Calculated properties

[r²SCAN+rVV10] PrCe2K3S6 (space group C2/m, No. 12): total magnetic moment without the Pr 4f contribution = 2 μB per formula unit, magnetization excluding the Pr 4f moments = 0.070 T
[r2SCAN] PrCe2Na3S6 (space group C2/m, No. 12): total magnetic moment without the Pr 4f contribution = 2 μB per formula unit, magnetization excluding the Pr 4f moments = 0.078 T
[r2SCAN] Pr2Ce3LaN6 (space group C2/m, No. 12): total magnetic moment without the Pr 4f contribution = 0.00 μB per formula unit